DFT results

CuSbSe2 in P3m1 / r2SCAN+rVV10 / density ρ 6.15 g/cm3 / cohesive energy 3.28 eV atom⁻¹
Y5Si3C in P63/mcm / r2SCAN+rVV10 / density ρ 4.52 g/cm3 / energy relative to competing phases 48 meV atom⁻¹ / cohesive energy 5.62 eV atom⁻¹ / DOS(E_F) 0.70 per eV per atom
Fe5Si3 in I4/mcm / r2SCAN / density ρ 6.67 g/cm3 / energy relative to competing phases 9 meV atom⁻¹ / cohesive energy 4.90 eV atom⁻¹ / DOS(E_F) 0.37 per eV per atom; vs experimental value: Fe5Si3 (hexagonal, P63/mcm): density = 6.55 g/cm³
Cu5AlO4 (copper aluminum oxide) in No. 166 / r2SCAN / density ρ 5.95 g/cm3 / energy relative to competing phases 49 meV atom⁻¹ / cohesive energy 4.62 eV atom⁻¹